Calculated properties

crystal  symmetry  theory  C44 [GPa]  Hill-averaged Poisson ratio  longitudinal wave speed cL in a polycrystal [km s⁻¹]  transverse sound velocity vt of the polycrystalline aggregate [km s⁻¹]  Debye temperature ΘD from the average sound velocity [K]
MgPd5Al4 intermetallic  P4/mmm  PET-OMAD-S (machine-learned potential)  76.05  0.339  5.071  2.501  343.6
NbAuGa  P63/mmc  PET-MAD-S 1.6 (machine-learned potential)  70.70  0.330  4.700  2.368  309.2
MnAu9Ni2 intermetallic  P4/mmm  PET-OMat-S (machine-learned potential)  33.46  0.424  3.198  1.163  154.4
BaNiSe2O8  R-3  SevenNet-0 (machine-learned potential)  23.37  0.285  4.127  2.264  309.5